DFT results

With HSE, we obtain for orthorhombic Zn6CdO7 in Imm2, no. 44 a theoretical largest gap near EF of 2.053 eV and a theoretical E_gap (HOMO-LUMO) of 2.053 eV.

Calculations on a neutral Cu vacancy in CsCu4S3 in P4/mmm (32-atom cell) with r²SCAN yield an average outward relaxation of the first-neighbor shell around the defect of -0.003 angstrom and a maximum atomic displacement in the host lattice of 0.158 angstrom.

With r²SCAN, we obtain for a Te dopant on a Se site in cubic VTl3Se4 in I-43m, no. 217 (site fraction 1/16) a cell length a of 7.854 angstrom, an average nearest-neighbor distance at the doped site of 2.517 angstrom and a ΔV/V (per-atom volumes) of 1.165 %.

Calculations on a Se dopant on an O site in cubic Al2Sc6O in Fm-3m, no. 225 (site fraction 1/4) with BEEF-vdW (remark: doubtful: it includes the strain energy of another functional's geometry) yield a substitution energy of 5.09 eV.

With GGA-PBEsol, we obtain for the (110) surface of BaHfWN4 in P21/m (7.9 Å film) a theoretical bandgap of 1.78 eV.

Calculations on a 2D sheet of orthorhombic TlBr (1L nanosheet) with r2SCAN+rVV10 yield an electron affinity (EA) of 2.05 eV.

Calculations on the hexagonal Pt3U (0001) surface (7.4 Å thick) with GGA-PBEsol yield a surface energy of 1.51 J/m2.

Calculations on Y2Ni3B6 in Cmmm with MS-PBEl yield a mean density of states in a window of roughly ±0.4 eV centred on EF of 0.367 states/eV per atom.

Calculations on a Sb dopant on a Pb site in monoclinic Sn2PbMgTe4 in P2/m, no. 10 (site fraction 1/4) with N12 yield a theoretical E_gap (HOMO-LUMO) of 0.000 eV.

With r2SCAN+D3(BJ), we obtain for a neutral Sc vacancy defect (8-fold site) in hexagonal Ir3Sc5 in P6_3/mcm, no. 193 (supercell size: 32 atoms, chemical potential limit: Ir-rich) a ΔEf of 0.71 eV.

Calculations on Ag2In2GaSn3 in C222 with AM05 (remark: doubtful: it includes the strain energy of another functional's geometry) yield an Ag2In3Sn3–Ag2Ga3Sn3 mixing energy (C222 endmembers as reference) of 8.362 meV/atom.

Calculations on a Si dopant on a Se site (site 2 of 2) in hexagonal NbSe2 in P6_3/mmc, no. 194 (site fraction 1/32) with optB88-vdW (remark: doubtful: it includes the strain energy of another functional's geometry) yield a substitution energy of 2.42 eV.

With DFT-LDA, we obtain for a neutral Al vacancy (6-fold site) in Sc3CoAl5 in Amm2 (36-atom cell) a mean density of states in a window of roughly ±0.4 eV centred on EF of 0.672 states/eV per atom.

Calculations on a neutral Ga vacancy (12-fold site) in Co5Ga6 in C2/m (33-atom cell) with GGA-PBEsol yield an average outward relaxation of the first-neighbor shell around the defect of -0.031 angstrom and a maximum atomic displacement in the host lattice of 0.154 angstrom.

Calculations on the tetragonal GaReSi (110) surface in P4/nmm, no. 129 (11.2 Å thick) with PET-OMat-S (machine-learned potential) yield a surface energy of 1.70 J/m2.

With r²SCAN, we obtain for monoclinic Sn2Pb3S3Te2 in Cm, no. 8 a cell length a of 14.26 angstrom, a b-axis length of 4.330 angstrom and a cell length c of 10.98 angstrom.